{"formula": "HfZrSe3Te", "sg": "C2/m", "case": "sheet, 1 layer", "xc": "r2SCAN+D3(BJ)", "electron affinity (EA) [eV]": 5.10}
{"formula": "B5SbAs4", "sg": "R3m", "case": "(11-20) surface, 6.9 Å film", "xc": "vdW-DF-C09", "electron affinity (EA) [eV]": 4.75}
{"formula": "monoclinic PtGaS(100) surface", "sg": "P2₁", "case": "11.0 Å thick film", "xc": "r2SCAN+SOC", "electron affinity (EA) [eV]": 5.03}
{"formula": "B2PAs", "sg": "I-42d", "case": "(110) surface, 9.8 Å film", "xc": "DFT-PBEsol", "electron affinity (EA) [eV]": 5.00}
{"formula": "Li2CaAg2P2", "sg": "R-3m", "case": "(10-11) surface, 10.9 Å film", "xc": "HSE12", "remark": "doubtful: this k-mesh is coarse for a metal", "electron affinity (EA) [eV]": 2.76}
{"formula": "tetragonal RbCl₂(100) surface", "sg": "I4/mmm", "case": "9.0 Å thick film", "xc": "DFT (r2SCAN)", "electron affinity (EA) [eV]": 4.29}
{"formula": "orthorhombic OsTe₂(010) surface", "sg": "Pnnm", "case": "16.0 Å thick film", "xc": "HSEsol", "electron affinity (EA) [eV]": 4.80}
{"formula": "monoclinic ZrSn₂S₄Se₂", "sg": "C2/m", "case": "nanosheet, 1 monolayer", "xc": "rVV10", "electron affinity (EA) [eV]": 5.85}